Q: What does DD-PBE0 on HSE06 geometries give for substitutional oxygen on the arsenic site adjacent to substitutional nitrogen on the arsenic site (O$_{\mathrm{As}}$–N$_{\mathrm{As}}$) in zinc-blende gallium monoarsenide (F$\bar{4}$3m) (charge 0, spin 1/2, about Cs symmetry, nucleus: As with 4 Ga at 2.44 to 2.55 Å, 2.55 Å from the atom with the most spin, mean of 2 alike) (remark: this charge is never the stable one; the isotropic part lacks core polarization)?
A: The isotropic hyperfine coupling to arsenic-75 is 141 MHz and the ⁷⁵As dipolar hyperfine coupling A$_{dip}$ (A∥ = A$_{iso}$ + 2A_dip) is 22.1 MHz.